We ran DFT (r2SCAN) on Li₈CuN₃ in C2/m and found that its electron DOS effective mass is 0.67 m₀, its effective conduction band density of states (300 K) is 1.4e+19 cm^-3, its ΔE to next CB is 1.22 eV, its hole eff. mass is 2.0 m₀, its density of states effective mass of holes is 2.2 m₀ and its valence band effective density of states Nv at 300 K is 7.9e+19 cm^-3.